We ran DFT (r2SCAN) on BaPt<sub>2</sub>O<sub>6</sub> (P-31m) and found that its unsigned on-site spin magnetic moment (Pt, w/ SOC) is 0.28 μ_B and its unsigned on-site spin magnetic moment (O, w/ SOC) is 0.15 μ_B.
When Rb<sub>2</sub>UZr<sub>2</sub>Se<sub>6</sub> (C2/m) is calculated with r2SCAN+rVV10, the unsigned on-site spin magnetic moment (U, w/ SOC) is 2.28 μ_B, the unsigned on-site spin magnetic moment (Zr, w/ SOC) is 0.33 μ_B and the total spin moment (SOC included) is 3.81 μB per formula unit.
We ran r2SCAN+rVV10 on Na2CeInTe4 (P2/m) and found that its unsigned on-site spin magnetic moment (Ce, w/ SOC) is 0.84 μ_B.
We ran r2SCAN+U on PbNiPuO<sub>6</sub> (P-31c) and found that its unsigned on-site spin magnetic moment (Ni, w/ SOC) is 1.62 μ_B and its unsigned on-site spin magnetic moment (Pu, w/ SOC) is 1.24 μ_B.
When RbTlPuF<sub>6</sub> (P-31c) is calculated with DFT (r2SCAN), the unsigned on-site spin magnetic moment (Pu, w/ SOC) is 3.36 μ_B and the total spin moment (SOC included) is 3.86 μB per formula unit.
When RbTl<sub>2</sub>NpCl<sub>8</sub> (P2/m) is calculated with r2SCAN+rVV10, the unsigned on-site spin magnetic moment (Np, w/ SOC) is 2.60 μ_B and the total spin moment (SOC included) is 1.88 μB per formula unit.
When TlAcMnSe<sub>3</sub> (P2<sub>1</sub>/m) is calculated with r2SCAN+rVV10, the unsigned on-site spin magnetic moment (Mn, w/ SOC) is 4.15 μ_B.
When Fe<sub>2</sub>IrGa (F-43m) is calculated with DFT (r2SCAN), the unsigned on-site spin magnetic moment (Ir, w/ SOC) is 0.38 μ_B and the total spin moment (SOC included) is 5.72 μB per formula unit.
We ran r2SCAN+U on K<sub>2</sub>InPuO<sub>6</sub> (Fm-3m) and found that its unsigned on-site spin magnetic moment (Pu, w/ SOC) is 1.14 μ_B.
When Tl<sub>2</sub>Np<sub>3</sub>SnS<sub>8</sub> (R3m) is calculated with r2SCAN+rVV10, the unsigned on-site spin magnetic moment (Np, w/ SOC) is 2.75 μ_B.
We ran DFT (r2SCAN) on HfFe4Al (F-43m) and found that its unsigned on-site spin magnetic moment (Hf, w/ SOC) is 0.52 μ_B, its unsigned on-site spin magnetic moment (Fe, w/ SOC) is 2.24 μ_B and its total spin moment (SOC included) is 7.46 μB per formula unit.
We ran r2SCAN+U on Li2CePuF8 (I-4) and found that its unsigned on-site spin magnetic moment (Ce, w/ SOC) is 0.94 μ_B, its unsigned on-site spin magnetic moment (Pu, w/ SOC) is 4.29 μ_B and its total spin moment (SOC included) is 5.84 μB per formula unit.
We ran r2SCAN+U+rVV10 on TlYCo2Cl8 (R-3) and found that its unsigned on-site spin magnetic moment (Co, w/ SOC) is 2.55 μ_B.
When SrNi<sub>3</sub>Au<sub>2</sub> (P6/mmm) is calculated with DFT (r2SCAN), the unsigned on-site spin magnetic moment (Ni, w/ SOC) is 0.53 μ_B and the total spin moment (SOC included) is 1.37 μB per formula unit.
When Li3CmI6 (C2) is calculated with r2SCAN+rVV10, the Cm-site μ<sub>spin</sub> magnitude (incl. SO coupling) is 6.66 μ_B and the total spin moment (SOC included) is 6.84 μB per formula unit.
When Tl<sub>3</sub>PaPu<sub>2</sub>S<sub>6</sub> (C2/m) is calculated with r2SCAN+rVV10, the unsigned on-site spin magnetic moment (Pa, w/ SOC) is 0.84 μ_B and the unsigned on-site spin magnetic moment (Pu, w/ SOC) is 4.74 μ_B.